Computed values

| Crystal | Symmetry | Theory | on-state drain current per unit width of the ring's n-type FET [μA/μm] | Ion,p (ring oscillator) [μA/μm] |
|---|---|---|---|---|
| orthorhombic PbSe₄ | P2₁2₁2₁ | DEVSIM on a coarser mesh, from AMSET on HSE06's bands | 680 | 604 |